First-principles data

| compound | system | functional | remark | result |
|---|---|---|---|---|
| a-Al2O3 (7.2 OH/nm²) | reaction O-H* + AlMe2(OiPr) → O-AlMe2* + iPrOH (AlMe2(OiPr) = isopropoxodimethylaluminium) at a full inhibitor layer of acetic acid (bound by AcOH + OH* → C2H3O2* + H2O; 5.4 per nm²), in-plane cell area 1.11 nm² | rev-vdW-DF2//r2SCAN+rVV10 | not checked against measurements; one patch of a glass that a learned potential made; the reference layer relaxed to a lower form; the slab has a lower form | saddle-point energy relative to the isolated reactants 1.36 eV; activation energy Ea referenced to the adsorbed state 2.64 eV; transition-state energy difference between the inhibited and uninhibited surfaces (inhibited − uninhibited, each at its best site) 3.51 eV; E(adsorbed products) − E(separated reactants) 0.94 eV; ΔEr for non-interacting reactants going to non-interacting products 0.71 eV |
| clean Cu(111) | reaction HfCpCl3 → Hf(C5H5)Cl2* + Cl* (HfCpCl3 = trichloro(cyclopentadienyl)hafnium) at a full inhibitor layer of butanethiol (bound by BuSH → C4H9S* + ½ H2; 6.1 per nm²), less one molecule per cell,, in-plane cell area 1.48 nm² | optB88-vdW//r2SCAN+rVV10 | not checked against measurements | saddle-point energy relative to the isolated reactants 2.05 eV; activation energy Ea referenced to the adsorbed state 2.81 eV; transition-state energy difference between the inhibited and uninhibited surfaces (inhibited − uninhibited, each at its best site) 2.68 eV |
| clean TiN (100) facet | reaction imidazole → N2C3H3* + H* (by N-H scission, with the H going to the surface's N), in-plane cell area 1.16 nm² | optB88-vdW//r2SCAN+rVV10 | r2SCAN+rVV10 missed its lab check on barriers | saddle-point energy relative to the isolated reactants -0.17 eV |
| amorphous Si3N4, surface groups: 4.3 NH2/nm² + 4.3 NH/nm² | reaction N-H* + Ru(acac)3 → N-Ru(acac)2* + Hacac (Ru(acac)3 = tris(acetylacetonato)ruthenium) at a full inhibitor layer of acetic acid (bound by AcOH + NH2* → C2H3O2* + NH3; 4.3 per nm²), in-plane cell area 1.16 nm² | rev-vdW-DF2//r2SCAN+rVV10 | not checked against measurements; from a constrained structure, not a true saddle; its edge-sharing tetrahedra may be unusually reactive; one patch of a glass that a learned potential made; the slab has a lower form | saddle-point energy relative to the isolated reactants 3.23 eV; transition-state energy difference between the inhibited and uninhibited surfaces (inhibited − uninhibited, each at its best site) 2.62 eV |
| a-SiO2 (4.1 OH/nm²) | reaction O-H* + Ru(tmm)(CO)3 → O-Ru(CO)3(tmm·H)* (Ru(tmm)(CO)3 = tricarbonyl(trimethylenemethane)ruthenium) at a full inhibitor layer of (tert-butyl)(dimethylamino)dimethylsilane (bound by SiMe2(tBu)(NMe2) + H* → SiC6H15* + C2H7N; 2.1 per nm²), less one molecule per cell,, in-plane cell area 1.45 nm² | rev-vdW-DF2//r2SCAN+rVV10 | not checked against measurements; from a constrained structure, not a true saddle; one patch of a glass that a learned potential made; the slab has a lower form | saddle-point energy relative to the isolated reactants 0.70 eV; activation energy Ea referenced to the adsorbed state 1.25 eV; transition-state energy difference between the inhibited and uninhibited surfaces (inhibited − uninhibited, each at its best site) 0.46 eV |
| amorphous TiO2 with 4.1 OH per nm² | reaction [C2H3O2]* + Hf(NMe2)4 → NMe2* + [C2H3O2]Hf(NMe2)3* (Hf(NMe2)4 = tetrakis(dimethylamido)hafnium) at a full inhibitor layer of acetic acid (bound by AcOH + OH* → C2H3O2* + H2O; 4.1 per nm²), 1.46 nm² cell | r2SCAN+rVV10 | not checked against measurements; a higher saddle may lie on the way; an unconfirmed saddle; one patch of a glass that a learned potential made | saddle-point energy relative to the isolated reactants -0.35 eV; activation energy Ea referenced to the adsorbed state 0.60 eV |
| clean Mo(110) | reaction [C4H7O]* + Mo(CO)6 → [C4H7O]Mo(CO)5* + CO at a full inhibitor layer of butanal (bound by butanal → C4H7O* + ½ H2; 5.9 per nm²), in-plane cell area 1.54 nm² | rev-vdW-DF2//r2SCAN+rVV10 | not checked against measurements; from a constrained structure, not a true saddle | saddle-point energy relative to the isolated reactants 3.77 eV; activation energy Ea referenced to the adsorbed state 4.16 eV |
| bare Co(0001) | reaction [C6H5N]H* + MoO2Cl2 → [C6H5N]MoO2Cl* + HCl at a full inhibitor layer of aniline (bound by aniline → C6H6N* + ½ H2; 2.0 per nm²), 1.47 nm² cell | optB88-vdW//r2SCAN+rVV10 | not checked against measurements; from a constrained structure, not a true saddle | saddle-point energy relative to the isolated reactants -0.76 eV; activation energy Ea referenced to the adsorbed state 0.60 eV |
| clean Ru(0001) | reaction AlMe3 → C3H8Al* + H* (by C-H scission; AlMe3 = trimethylaluminium) at a full inhibitor layer of butanethiol (bound by BuSH → C4H9S* + ½ H2; 5.7 per nm²), in-plane cell area 1.57 nm² | r2SCAN+rVV10 | not checked against measurements; a higher saddle may lie on the way; other bonds change too; the inhibitors move aside, over an unknown barrier; the top may be a constrained point on the way into the layer | saddle-point energy relative to the isolated reactants 2.18 eV; transition-state energy difference between the inhibited and uninhibited surfaces (inhibited − uninhibited, each at its best site) 3.89 eV |
| a-HfO2 (6.7 OH/nm²) | reaction [C6H6N]* + Hf(OtBu)4 → OtBu* + [C6H6N]Hf(OtBu)3 (Hf(OtBu)4 = tetrakis(tert-butoxo)hafnium) at a full inhibitor layer of aniline (bound by aniline + OH* → C6H6N* + H2O; 4.2 per nm²), less one molecule per cell,, in-plane cell area 1.19 nm² | r2SCAN+rVV10 | not checked against measurements; an unconfirmed saddle; one patch of a glass that a learned potential made | saddle-point energy relative to the isolated reactants 0.67 eV |
| bare Pt(111) | reaction MoF6 → MoF5* + F*, 1.07 nm² cell | r2SCAN+rVV10 | this method missed its lab check on barriers; a higher saddle may lie on the way; its electronic state is in doubt | saddle-point energy relative to the isolated reactants 0.24 eV |
| clean W(110) | reaction [S]* + Hf(NMe2)4 → NMe2* + [S]Hf(NMe2)3* (Hf(NMe2)4 = tetrakis(dimethylamido)hafnium) at a full inhibitor layer of butanethiol (bound by BuSH → C4H9* + S* + ½ H2; 2.7 per nm²), in-plane cell area 1.48 nm² | optB88-vdW//r2SCAN+rVV10 | not checked against measurements; from a constrained structure, not a true saddle | saddle-point energy relative to the isolated reactants -0.14 eV; activation energy Ea referenced to the adsorbed state 0.96 eV |
| a-WO3 with 4.1 OH/nm² (W native oxide model) | reaction O-H* + Ru(EtCp)2 → O-Ru(EtCp)* + EtCpH (Ru(EtCp)2 = bis(ethylcyclopentadienyl)ruthenium) at a full inhibitor layer of butylphosphonic acid (bound by BuPO3H2 + OH* → PC4H10O3* + H2O; 1.4 per nm²), in-plane cell area 1.46 nm² | rev-vdW-DF2//r2SCAN+rVV10 | not checked against measurements; from a constrained structure, not a true saddle; one patch of a glass that a learned potential made | saddle-point energy relative to the isolated reactants 0.37 eV; transition-state energy difference between the inhibited and uninhibited surfaces (inhibited − uninhibited, each at its best site) 0.37 eV |
| Si(100)-(2×1):Cl with one Cl on each dimer atom | etch step Cl(g) → Cl (on the site's own Si), with the surface's Ge-Si (the named bond) parted (the first reaction of Cl• near the Si-Ge back bond of (*Ge)(*Si)SiCl2; once the site has reacted with 1 Cl2; Ge in place of one of the site's Si neighbours), 1.18 nm² slab cell | HSE06-D3(BJ)//r2SCAN+rVV10 with a ωB97M-V cluster correction | r2SCAN+rVV10 missed its lab check on barriers; another bond may react more easily; includes the strain of a crowded layer; semilocal DFT tends to lower or remove radicals' barriers; the path was followed in a higher electronic state; the saddle may be that of another motion; without the halogen atom's spin-orbit coupling | ΔETS (relative to the separated reactants) -0.15 eV |
| a-SiC:H with 42 at.% H (modeled as Si40C44H60) | reaction Si-Si + HF → Si-F + H-Si of one molecule with one Si-Si bond, arithmetic mean across 3 typical bonds | PBE0-D3(BJ) on r2SCAN+rVV10 geometries | barely checked against measurements; the glass is a bond-switching model; probably about 0.2 eV too low, to judge by coupled cluster on molecules; many such bonds gave no path; at some sites the attacked bond doesn't fully break | ΔE‡ (relative to the separated gas molecule and glass) 1.80 eV; transition-state energy above the molecule's lowest state beside the bond 2.14 eV |
| monoclinic ZrO2(-111), hydroxylated (4.5 bridging OH per nm²) | reaction O-H* + MoO2Cl2 → O-MoO2Cl* + HCl at a full inhibitor layer of (dimethylamino)trimethylsilane (bound by SiMe3(NMe2) + H* → SiC3H9* + C2H7N; 3.0 per nm²), in-plane cell area 1.33 nm² | r2SCAN+rVV10 | not checked against measurements; from a constrained structure, not a true saddle; the top may be a constrained point on the way into the layer | saddle-point energy relative to the isolated reactants 0.83 eV; transition-state energy difference between the inhibited and uninhibited surfaces (inhibited − uninhibited, each at its best site) 3.00 eV |
| bare TiSi2(001) in the C54 phase | reaction MoCp2H2 → C10H11Mo* + H* (by C-H scission, with further changes of bonds; MoCp2H2 = bis(cyclopentadienyl)dihydridomolybdenum), in-plane cell area 1.57 nm² | r2SCAN+rVV10 | this method missed its lab check on barriers; a higher saddle may lie on the way; the slab has a lower form | saddle-point energy relative to the isolated reactants -1.78 eV |
| Cu2O(100) surface bearing 5.6 bridging OH groups per nm², representing the native oxide of copper | reaction [C2H5O]* + Hf(NMe2)4 → NMe2* + [C2H5O]Hf(NMe2)3 (Hf(NMe2)4 = tetrakis(dimethylamido)hafnium) at a full inhibitor layer of ethanol (bound by EtOH + OH* → C2H5O* + H2O; 5.6 per nm²), less one molecule per cell,, in-plane cell area 1.43 nm² | rev-vdW-DF2//r2SCAN+rVV10 | not checked against measurements; from a constrained structure, not a true saddle | saddle-point energy relative to the isolated reactants 2.17 eV; activation energy Ea referenced to the adsorbed state 2.73 eV |